Computed values

clean (100) surface of germanium with p(2×2) ordering of buckled dimers, surface Ge atom (bonded to 3 Ge, and to C of the adsorbate; 0.4 Å below the adsorbate-free surface's top heavy atom) beside reacted GaEt3 (split into C4H10Ga (on Ge) and C2H5 (on Ge)), adsorbed at an areal density of 0.78/nm² by HSE06 ΔSCF on r2SCAN+rVV10 geometries (remark: its lab check passed, but had no case like this; a 3p hole stands in for the 3d one; other products may be lower) → Ge 3d5/2 binding energy (referenced to the vacuum level of the adsorbate-free surface, calibrated to one measured line) 33.83 eV, Ge 3d5/2 core-level shift with respect to the substrate line 0.01 eV